Computed values

Q: What does r²SCAN ΔSCF on r²SCAN+rVV10 geometries give for a surface Mo atom (bonded to O and 10 Mo, and to C and Ru of the adsorbate; 1.2 Å below the adsorbate-free surface's top heavy atom; one of 2 alike) beside reacted tricarbonyl(1,3-cyclohexadiene)ruthenium (split into C8H8O2Ru (on Mo and O) and CO (on Mo)) on Mo(110)-(2×1) with 0.5 ML of O in threefold hollow sites (surface coverage 0.89 nm⁻²) (remark: its lab check passed, but had no case like this; other products may be lower)?
A: The Mo 3d5/2 binding energy (referenced to the Fermi level, calibrated to one measured line) is 227.81 eV, the ΔEB(Mo 3d5/2) relative to the substrate line is -0.08 eV, the initial-state contribution to the Mo 3d5/2 core-level shift relative to the substrate peak is -0.07 eV and the final-state contribution to the Mo 3d5/2 core-level shift relative to the substrate peak is -0.01 eV.